Calculated properties

formula, method, "activation entropy at 298 K and 1 bar (from separated reactants, singlet path) [J/(mol K)]", "zero-point contribution to the activation enthalpy (from separated reactants, singlet path) [kJ/mol]"
gas-phase reaction SiHBr3 + H2 → SiH2Br2 + HBr, ωB97X-D3(BJ), -103.5, 9.5